First-principles data

With r2SCAN+rVV10, we obtain for a gain peak (mostly the O-H stretch of OH bonded to Si) in the infrared difference spectrum (after less before, reacting groups only, field normal to the surface, 20 cm-1 line width) of the step O-HfI3* + H → O-HfI2* + HI (earlier: HfI4 binds at O-H and loses I as HI) on hydroxylated α-cristobalite SiO2(101) (single silanols, 4.9 OH/nm²) (1.6 nm² per periodic cell) (remark: such values missed their lab check in r2SCAN+rVV10; the product may have lower forms) a harmonic wavenumber of 3817 cm-1.